DFT results

Q: What does r2SCAN+rVV10 give for OsRe8SiAs20 (space group C2/m)?
A: The magnetic moment is 0.00 μB per atom.